DFT results

compound  symmetry  theory  average volume per atom [Å^3/atom]
GePdPtSi  Pm  PET-OMat-S (machine-learned potential)  16